Computed values

With r²SCAN+rVV10, we obtain for the CoSi2(001)/Pca2_1-Hf0.5Zr0.5O2(001)/CoSi2(001) junction in short circuit with Si termination of both electrodes (8 cation planes thick, ordered alloy, fluorite-type CoSi2 strained to fit the film, abrupt single-domain model, polarization counted from cubic fluorite, with 1 O added for each outermost cation at its top interface, polarized away from the top interface, at the interface that the polarization points away from) (remark: not checked against measurements; the electrode is strained by up to 5.1%) an areal density of contacts between oxygen in the film and silicon in the electrode of 22.7 per nm², a shortest distance from a film oxygen atom to an electrode silicon atom of 1.69 Å, an interatomic distance averaged over O(film)···Si(electrode) contacts of 1.74 Å, an areal density of contacts between hafnium in the film and silicon in the electrode of 3.8 per nm², a shortest distance from a film hafnium atom to an electrode silicon atom of 3.43 Å and an interatomic distance averaged over Hf(film)···Si(electrode) contacts of 3.43 Å.